Calculated properties

[r2SCAN+rVV10] α-cristobalite SiO2(101) with 4.9 OCH3 per nm², etch step (*O)3Si(OCH3) + H2O(g) → (*O)3Si(OH) + CH3OH(g) (H2O replacing OCH3), 1.63 nm² cell (remark: this method missed its lab check on barriers): activation barrier (from the adsorbed state) = 1.48 eV, transition-state energy (relative to the separated reactants) = 1.00 eV, reverse barrier (from the adsorbed products) = 1.28 eV